## rock-salt NaCl (Fm-3m)
DFT-r2SCAN results
mass per unit volume: 2.218 g/cm^3
mean distance to the closest neighbouring atom: 2.797 Å
lattice parameter a: 5.594 Å
average Na-site bond length (6 nearest neighbors): 2.797 Å
experimental value: density = 2.16 g/cm³ (face-centred cubic), a = 5.63 Å (NaCl type, 298 K)

## GaAlO3 (Cm), +1.5% biaxial strain in the (001) plane, other dimensions held
DFT-PBEsol results
E_strain: 5.294 meV atom⁻¹
average in-plane normal stress (+ tensile, − compressive): 5.985 GPa

## TiNb4N5 (I4/mmm)
DFT-PBEsol results
D(E) averaged from about 0.2 eV below to about 0.2 eV above E_F: 0.455 states/eV per atom

## Re2SSe3 (P3m1)
DFT-PBE results
remark: doubtful: it includes the strain energy of another functional's geometry
heat of formation: -0.11 eV atom⁻¹

## Ni2PAs (P-6m2), +2% (0001) biaxial strain
BLYP results
atomic volume: 14.9 Å^3/atom

## alpha-cristobalite SiO2 (P41212)
DFT-PBEsol results
remark: doubtful
c: 7.038 Å
experimental value: a = 4.973, c = 6.95 Å (low-cristobalite, X-ray diffraction)

## VBiS4 (P-6m2), [1-100] axis strained uniaxially by +1.2%
PBE+D3(BJ) results
mean transverse strain ε_trans: -0.514 %

## fluorite-type PtAl2 (Fm-3m)
DFT-PBE results
elastic modulus C44: 41.35 GPa